## 6-cation-layer free-standing (10-10) slab of hexagonal wurtzite AlN (P63mc), 2×1 slab, coverage of 3 HF per 31 Å² on each face
r2SCAN+rVV10 results
remark: not checked against measurements
interlayer spacing between cation layers 1 and 2 (numbered from the surface, averaged over both faces): 2.687 angstrom
interlayer spacing between cation layers 2 and 3 (numbered from the surface, averaged over both faces): 2.687 angstrom
interlayer spacing between cation layers 3 and 4 (numbered from the surface, averaged over both faces): 2.687 angstrom

## t-ZrO<sub>2</sub> (100) slab in vacuum (P42/nmc, 8 cation layers), indexed in a 3.6 × 3.6 × 5.2 Å basis, double-sided replacement of oxygen with NH, 3 per side per 37 Å² cell
r2SCAN+rVV10 results
remark: not checked against measurements; it may have no barrier to the lower form; sensitive to the arrangement of H; only metastable
interlayer spacing between cation layers 1 and 2 (numbered from the surface with the higher vacuum level): 1.562 angstrom
interlayer spacing between cation layers 2 and 3 (numbered from the surface with the higher vacuum level): 1.862 angstrom
interlayer spacing between cation layers 3 and 4 (numbered from the surface with the higher vacuum level): 1.826 angstrom
interlayer spacing between cation layers 4 and 5 (numbered from the surface with the higher vacuum level): 1.768 angstrom
interlayer spacing between cation layers 5 and 6 (numbered from the surface with the higher vacuum level): 1.815 angstrom
interlayer spacing between cation layers 6 and 7 (numbered from the surface with the higher vacuum level): 1.895 angstrom

## t-HfO<sub>2</sub> (110) slab in vacuum (P42/nmc, 6 cation layers), 3.6 × 3.6 × 5.2 Å cell setting, -1.5% equibiaxial strain, adsorbate-free
r2SCAN+rVV10 results
remark: not checked against measurements; it may have no barrier to the lower form; only metastable
interlayer spacing between cation layers 1 and 2 (numbered from the surface, averaged over both faces): 2.604 angstrom
interlayer spacing between cation layers 2 and 3 (numbered from the surface, averaged over both faces): 2.566 angstrom
interlayer spacing between cation layers 3 and 4 (numbered from the surface, averaged over both faces): 2.551 angstrom

## t-Hf<sub>0.5</sub>Zr<sub>0.5</sub>O<sub>2</sub> (101) slab in vacuum (P42/nmc, 5 cation layers), Miller indices referred to a 3.6 × 3.6 × 5.2 Å cell, alternating Hf and Zr planes, 2 O replaced by NH per 45 Å² cell on each surface
r2SCAN+rVV10 results
remark: not checked against measurements; sensitive to the arrangement of H
interlayer spacing between cation layers 1 and 2 (numbered from the surface with the higher vacuum level): 2.905 angstrom
interlayer spacing between cation layers 2 and 3 (numbered from the surface with the higher vacuum level): 2.936 angstrom
interlayer spacing between cation layers 3 and 4 (numbered from the surface with the higher vacuum level): 2.937 angstrom
interlayer spacing between cation layers 4 and 5 (numbered from the surface with the higher vacuum level): 2.902 angstrom